Computed values

| crystal | case | method | remark | result |
|---|---|---|---|---|
| aqueous hydrolysis of the Si–O bond in the Al silicate model cluster Si(OH)₃-OAl(OH)₂(H₂O) with the assistance of H₃PO₄ | microsolvated by 3 extra waters, 1 mol/L etchant, associative route | ωB97M-V/C-PCM//B3LYP-D4 | this method missed its lab check; the change with temperature is unreliable; the metal has fewer neighbors than in many solids, so may react far more easily than its film; the metal may hold too few waters; forms with a further bridge, which can be much lower, were left out | log10 of the Eyring rate per bond in s⁻¹ (80 °C, 1 mol/L of etchant) -0.3 |
| wet-etch cleavage of the Si–Sb linkage in SiF₃–SbH₂ by HF₂⁻ in aqueous solution, a cluster model for antimony-doped silicon | microsolvated by 3 extra waters, 1 mol/L etchant, associative route | PBE0-D3(BJ)/SMD//B3LYP-D4 | this method missed its lab check; the change with temperature is unreliable | log10 of the Eyring rate per bond in s⁻¹ (80 °C, 1 mol/L of etchant) 6.4 |
| aqueous reaction of water with the SiO₂ model cluster SiF₃-OSi(OH)₃ that breaks the Si–O bond | cluster-continuum, 1 added explicit waters, pure H2O, addition–elimination via an adduct | DLPNO-CCSD(T)/CBS//B3LYP-D4 plus ωB97M-V/SMD solvation | this method missed its lab check; the change with temperature is unreliable; the vibrations don't confirm a saddle | log10 of the Eyring rate per bond in s⁻¹ (80 °C, in pure water) 2.2; log10 of the Eyring rate per bond in s⁻¹ (160 °C, in pure water) 2.6 |
| aqueous cleavage of the Si-N bond of Si(OPO(OH)2)(OH)2-NHSiH3 (a cluster model of nitride in phosphoric acid) by HF2⁻ with NH4⁺ | microsolvated by 3 additional H2O, c(preassociated etchant) = 1 mol/L, associative path | PBE0-D3(BJ)/SMD//B3LYP-D4 | this method missed its lab check; the change with temperature is unreliable; ωB97M-V's Si-N barriers are far below those from measured etch rates | log10 of the Eyring rate per bond in s⁻¹ (80 °C, 1 mol/L of preassociated etchant) 9.4 |
| aqueous cleavage of the Sn-O bond of Sn(OH)3-OGa(OH)2(H2O) (a cluster model of an oxide of In, Ga, Zn or Sn, such as IGZO or ITO) by oxalic acid | microsolvated by 3 extra waters, 1 mol/L etchant, metal binds the entering ligand first | ωB97M-V/C-PCM//B3LYP-D4 | this method missed its lab check; the change with temperature is unreliable; rough, as its top isn't a saddle; the metal has fewer neighbors than in many solids, so may react far more easily than its film; the metal may hold too few waters; ωB97M-V's barriers on metals are below measured ones; forms with a further bridge, which can be much lower, were left out | log10 of the Eyring rate per bond in s⁻¹ (80 °C, 1 mol/L of etchant) 3.8 |
| reaction of H₃PO₄ with Si(OH)₃–OSi(OH)₃ (model compound for SiO₂) that cleaves the Si–O linkage in aqueous solution | 1 extra explicit H2O, etchant concentration 1 mol/L, stepwise via adduct | PBE0-D3(BJ)/SMD//B3LYP-D4 | this method missed its lab check; the change with temperature is unreliable | log10 of the Eyring rate per bond in s⁻¹ (80 °C, 1 mol/L of etchant) 0.9; log10 of the Eyring rate per bond in s⁻¹ (160 °C, 1 mol/L of etchant) 1.2 |
| the aqueous cleavage of the Zr-O bond of Zr(OH)3-OZr(OH)3 (a cluster model of ZrO2) by acid hydrolysis with H3O⁺ | 3 further explicit waters, etchant at 1 mol/L, hydrolysis | LC-ωPBE-D3(BJ)/SMD//B3LYP-D4 | this method missed its lab check; the change with temperature is unreliable; the metal has fewer neighbors than in many solids, so may react far more easily than its film; the metal may hold too few waters; ωB97M-V's barriers on metals are below measured ones; forms with a further bridge, which can be much lower, were left out | log10 of the Eyring rate per bond in s⁻¹ (80 °C, 1 mol/L of etchant) 5.1; log10 of the Eyring rate per bond in s⁻¹ (160 °C, 1 mol/L of etchant) 6.4 |
| the aqueous cleavage of the Si-Si bond of SiF3-Si(OH)3 (a cluster model of silicon) by HF | 3 further explicit waters, etchant at 1 mol/L, associative path | ωB97M-V/C-PCM//B3LYP-D4 | this method missed its lab check; the change with temperature is unreliable | log10 of the Eyring rate per bond in s⁻¹ (80 °C, 1 mol/L of etchant) -1.5 |
| reaction of HF with SiF₃–OSiH₃ (model compound for SiO₂) that cleaves the Si–O linkage in aqueous solution | microsolvated by 4 extra waters, 1 mol/L etchant, associative route | LC-ωPBE-D3(BJ)/SMD//B3LYP-D4 | this method missed its lab check; the change with temperature is unreliable | log10 of the Eyring rate per bond in s⁻¹ (80 °C, 1 mol/L of etchant) 7.5 |
| aqueous Al–N oxidation reaction between H₂O₂ and the Al(OH)₂(H₂O)–NH₂ molecular cluster model of AlN | microsolvated by 3 additional H2O, c(etchant) = 1 mol/L, oxidation in multiple steps | r²SCAN-D4/SMD//B3LYP-D4 | this method missed its lab check; the change with temperature is unreliable; the metal has fewer neighbors than in many solids, so may react far more easily than its film; the metal may hold too few waters; ωB97M-V's barriers on metals are below measured ones | log10 of the Eyring rate per bond in s⁻¹ (80 °C, 1 mol/L of etchant) -3.0 |
| reaction of HF with GaCl₂(H₂O)–NHGa(OH)₂(H₂O) (model compound for GaN) that cleaves the Ga–N linkage in aqueous solution | microsolvated by 3 extra waters, 1 mol/L etchant, metal binds the entering ligand first | LC-ωPBE-D3(BJ)/SMD//B3LYP-D4 | this method missed its lab check; the change with temperature is unreliable; the metal has fewer neighbors than in many solids, so may react far more easily than its film; the metal may hold too few waters; ωB97M-V's barriers on metals are below measured ones; forms with a further bridge, which can be much lower, were left out | log10 of the Eyring rate per bond in s⁻¹ (80 °C, 1 mol/L of etchant) 3.0 |
| the aqueous cleavage of the Ti-O bond of Ti(OH)3-OSi(OH)3 (a cluster model of a silicate of Ti) by HF | 3 further explicit waters, etchant at 1 mol/L, a path on which the metal first binds the new group | r²SCAN-D4/SMD//B3LYP-D4 | this method missed its lab check; the change with temperature is unreliable; the metal has fewer neighbors than in many solids, so may react far more easily than its film; the metal may hold too few waters; ωB97M-V's barriers on metals are below measured ones; forms with a further bridge, which can be much lower, were left out | log10 of the Eyring rate per bond in s⁻¹ (80 °C, 1 mol/L of etchant) 6.1 |
| the aqueous cleavage of the Y-O bond of YCl2(H2O)-OY(OH)2(H2O) (a cluster model of Y2O3) by H2O2 (keeping its O-O bond) | 3 further explicit waters, etchant at 1 mol/L, a path on which the metal first binds the new group | ωB97M-V/C-PCM//B3LYP-D4 | this method missed its lab check; the metal has fewer neighbors than in many solids, so may react far more easily than its film; the metal may hold too few waters; ωB97M-V's barriers on metals are below measured ones; forms with a further bridge, which can be much lower, were left out | log10 of the Eyring rate per bond in s⁻¹ (25 °C, 1 mol/L of etchant) 2.5 |
| the aqueous cleavage of the Si-Ge bond of SiH2(GeH3)-GeH3 (a cluster model of SiGe) by F⁻ | 1 further explicit water, etchant at 1 mol/L, associative path | DLPNO-CCSD(T)/CBS//B3LYP-D4 plus ωB97M-V/SMD solvation | this method missed its lab check; the change with temperature is unreliable; with so few waters the barrier may be far off; ωB97M-V's barriers for Ge and SiGe are far above those from measured etch rates | log10 of the Eyring rate per bond in s⁻¹ (80 °C, 1 mol/L of etchant) 4.7 |
| aqueous cleavage of the Si-N bond of Si(OPO(OH)2)(OH)2-NHSiH3 (a cluster model of nitride in phosphoric acid) by water (helped by NH3) | microsolvated by 3 extra waters, 1 mol/L etchant, associative route | ωB97M-V/C-PCM//B3LYP-D4 | this method missed its lab check; the change with temperature is unreliable; ωB97M-V's Si-N barriers are far below those from measured etch rates | log10 of the Eyring rate per bond in s⁻¹ (80 °C, 1 mol/L of etchant) 3.5 |
| cleavage of the Si–O bond in SiH(CH₃)₂-OSiH₃ (a model cluster for a silylated oxide or low-k dielectric) by aqueous HF₂⁻ | microsolvated by 3 extra waters, 1 mol/L etchant, associative route | LC-ωPBE-D3(BJ)/SMD//B3LYP-D4 | this method missed its lab check; the change with temperature is unreliable | log10 of the Eyring rate per bond in s⁻¹ (80 °C, 1 mol/L of etchant) -0.6 |
| reaction of H₃PO₄ with Si(OH)₃–OSi(OH)₂F (model compound for SiO₂) that cleaves the Si–O linkage in aqueous solution | microsolvated by 3 extra waters, 1 mol/L etchant, associative route | PBE0-D3(BJ)/SMD//B3LYP-D4 | this method missed its lab check; the change with temperature is unreliable | log10 of the Eyring rate per bond in s⁻¹ (80 °C, 1 mol/L of etchant) 1.3; log10 of the Eyring rate per bond in s⁻¹ (160 °C, 1 mol/L of etchant) 1.2 |
| aqueous Si–N hydrolysis (cluster: Si(OH)₃-NHSi(CH₃)₃, model for: SiCN, reagent: H2O, assisting species: H₃PO₄) | microsolvated by 3 extra waters, 1 mol/L etchant, associative route | ωB97M-V/C-PCM//B3LYP-D4 | this method missed its lab check; the change with temperature is unreliable; ωB97M-V's Si-N barriers are far below those from measured etch rates | log10 of the Eyring rate per bond in s⁻¹ (80 °C, 1 mol/L of etchant) 6.3; log10 of the Eyring rate per bond in s⁻¹ (160 °C, 1 mol/L of etchant) 5.4 |
| the aqueous cleavage of the Ge-Si bond of Ge(SiH3)(OH)2-SiH3 (a cluster model of SiGe) by OH⁻ | 6 further explicit waters, etchant at 1 mol/L, associative path | ωB97M-V/C-PCM//B3LYP-D4 | this method missed its lab check; the change with temperature is unreliable; ωB97M-V's barriers for Ge and SiGe are far above those from measured etch rates | log10 of the Eyring rate per bond in s⁻¹ (80 °C, 1 mol/L of etchant) 1.8 |
| NH₂O⁻ attack on SiF₃-H in water leading to Si–H cleavage | microsolvated by 3 extra waters, 1 mol/L etchant, associative route | PBE0-D3(BJ)/SMD//B3LYP-D4 | this method missed its lab check; the change with temperature is unreliable | log10 of the Eyring rate per bond in s⁻¹ (80 °C, 1 mol/L of etchant) 5.7 |
| aqueous In–P oxidation reaction between H₂O₂ and the In(OH)₂(H₂O)–PH₂ molecular cluster model of InP | 1 further explicit water, etchant at 1 mol/L, multistep oxidation | r²SCAN-D4/SMD//B3LYP-D4 | this method missed its lab check; the change with temperature is unreliable; the metal has fewer neighbors than in many solids, so may react far more easily than its film; the metal may hold too few waters; ωB97M-V's barriers on metals are below measured ones | log10 of the Eyring rate per bond in s⁻¹ (80 °C, 1 mol/L of etchant) 2.5 |
| Si–O bond cleavage in SiF₃-OHf(OH)₃ (hafnium silicate cluster model) by H₃PO₄ in aqueous solution | microsolvated by 3 extra waters, 1 mol/L etchant, associative route | LC-ωPBE-D3(BJ)/SMD//B3LYP-D4 | this method missed its lab check; the change with temperature is unreliable; the metal has fewer neighbors than in many solids, so may react far more easily than its film; the metal may hold too few waters; forms with a further bridge, which can be much lower, were left out | log10 of the Eyring rate per bond in s⁻¹ (80 °C, 1 mol/L of etchant) 4.0; log10 of the Eyring rate per bond in s⁻¹ (160 °C, 1 mol/L of etchant) 5.9 |
| aqueous cleavage of the Si-O bond of Si(OH)3-OPO(OH)2 (a cluster model of phosphosilicate glass) by two HF | microsolvated by 3 additional H2O, c(preassociated etchant) = 1 mol/L, associative path | PBE0-D3(BJ)/SMD//B3LYP-D4 | this method missed its lab check; the change with temperature is unreliable | log10 of the Eyring rate per bond in s⁻¹ (80 °C, 1 mol/L of preassociated etchant) 7.6 |
| the aqueous cleavage of the Ge-Se bond of GeH2(OH)-SeGeH3 (a cluster model of GeSe) by HCl | 3 further explicit waters, etchant at 1 mol/L, its parts already together, associative path | PBE0-D3(BJ)/SMD//B3LYP-D4 | this method missed its lab check; the change with temperature is unreliable | log10 of the Eyring rate per bond in s⁻¹ (80 °C, 1 mol/L of preassociated etchant) 3.2 |
| aqueous SiF₃-H + H2O reaction (Si–H cleavage assisted by NH₃) | microsolvated by 3 extra waters, 1 mol/L etchant, associative route | LC-ωPBE-D3(BJ)/SMD//B3LYP-D4 | this method missed its lab check; the change with temperature is unreliable | log10 of the Eyring rate per bond in s⁻¹ (80 °C, 1 mol/L of etchant) -0.3 |
| the aqueous cleavage of the Si-H bond of SiH(SiH3)2-H (a cluster model of silicon) by HF | 1 further explicit water, etchant at 1 mol/L, direct path with no adduct | LC-ωPBE-D3(BJ)/SMD//B3LYP-D4 | this method missed its lab check; the change with temperature is unreliable | log10 of the Eyring rate per bond in s⁻¹ (80 °C, 1 mol/L of etchant) -11.0 |
| reaction of Si(OH)F₂-NHSiH₃ (Si3N4 cluster model) with two HF in water to break the Si–N bond | microsolvated by 3 additional H2O, c(preassociated etchant) = 1 mol/L, associative path | DLPNO-CCSD(T)/CBS//B3LYP-D4 plus ωB97M-V/SMD solvation | this method missed its lab check; the change with temperature is unreliable; ωB97M-V's Si-N barriers are far below those from measured etch rates | log10 of the Eyring rate per bond in s⁻¹ (80 °C, 1 mol/L of preassociated etchant) 3.9 |
| aqueous oxidation of the Si-Si bond of Si(NH2)3-SiH3 (a cluster model of silicon-rich nitride) by HO2⁻ | microsolvated by 3 additional H2O, c(etchant) = 1 mol/L, oxidation in multiple steps | DLPNO-CCSD(T)/CBS//B3LYP-D4 plus ωB97M-V/SMD solvation | this method missed its lab check; the change with temperature is unreliable | log10 of the Eyring rate per bond in s⁻¹ (80 °C, 1 mol/L of etchant) 5.3 |
| HF₂⁻-mediated Ge–Si bond breaking with NH₄⁺ participation in the SiGe model compound Ge(SiH₃)₂(OH)-SiH₃ in water | direct reaction with 1 M pre-associated etchant without forming an adduct, 3 extra explicit solvent waters | r²SCAN-D4/SMD//B3LYP-D4 | this method missed its lab check; the change with temperature is unreliable; ωB97M-V's barriers for Ge and SiGe are far above those from measured etch rates | log10 of the Eyring rate per bond in s⁻¹ (80 °C, 1 mol/L of preassociated etchant) -11.1 |
| aqueous-phase scission of the zirconium–oxygen bond in Zr(OH)₃-OZr(OH)₃ (a molecular model for ZrO₂) by the OH⁻ ion | no further explicit solvent waters, etchant at 1 M, hydrolysis pathway | ωB97M-V/C-PCM//B3LYP-D4 | this method missed its lab check; the change with temperature is unreliable; the metal has fewer neighbors than in many solids, so may react far more easily than its film; the metal may hold too few waters; with so few waters the barrier may be far off; ωB97M-V's barriers on metals are below measured ones; forms with a further bridge, which can be much lower, were left out | log10 of the Eyring rate per bond in s⁻¹ (80 °C, 1 mol/L of etchant) -3.2 |
| the aqueous cleavage of the Si-O bond of Si(OH)F2-OH by HO2⁻ (keeping its O-O bond) | 3 further explicit waters, etchant at 1 mol/L, associative path | ωB97M-V/C-PCM//B3LYP-D4 | this method missed its lab check; the change with temperature is unreliable | log10 of the Eyring rate per bond in s⁻¹ (80 °C, 1 mol/L of etchant) -0.5 |
| H₂O₂-induced Ge–Ge bond oxidation in a Ge(GeH₃)₂(OH)-GeH₃ cluster modeling elemental Ge under aqueous conditions | one-step oxidation, [etchant] = 1 M, 3 extra explicit H2O | ωB97M-V/SMD//B3LYP-D4 | this method missed its lab check; ωB97M-V's barriers for Ge and SiGe are far above those from measured etch rates | log10 of the Eyring rate per bond in s⁻¹ (25 °C, 1 mol/L of etchant) -13.7; log10 of the second-order Eyring rate constant per bond in L mol⁻¹ s⁻¹ (25 °C, dilute limit) -13.7 |